Crystal & Space group & Theory & Result & experiment \\
\hline
B4 Sc1 Y1 & P6/mmm, no. 191 & r²SCAN & formation energy per atom -0.75 eV/atom & - \\
Cr1 Mn1 O6 Rh2 & P1, no. 1 & r²SCAN+U & average volume per atom 10.3 Å³/atom & - \\
Co2TiGa & Fm-3m & PBE & magnetic moment per atom 0.25 Bohr magnetons per atom & saturation moment per atom = 0.188 μB (at 4.2 or 5 K) \\
Cd3 F18 Mo3 Na2 & C2, no. 5 & r²SCAN+U & density 4.23 g/cm^3; ΔE vs. competing phases 85 meV per atom & - \\
KAl(CO3)2 & C2/c & r²SCAN+rVV10 & magnetic moment per atom 0.00 Bohr magnetons per atom & - \\
Mg1 N4 Ti1 V2 & P-3m1, no. 164 & r²SCAN & shear modulus G 184 GPa; Young's modulus (Y) 451 GPa & - \\
Bi2 Hf3 Lu2 S12 & P1, no. 1 & r²SCAN+rVV10 & average volume per atom 24.3 Å³/atom & - \\
H8 Hf3 Li1 & Pm-3m, no. 221 & r²SCAN & magnetic moment per atom 0.00 Bohr magnetons per atom & - \\